DFT results

1. KFeHf2O6 (Amm2): DFT-r2SCAN (remark: not the ground state) atomic volume 13.6 Å³/atom
2. intermetallic LaCu (P6_3/mmc): DFT (LDA) atomic volume 22.6 Å³/atom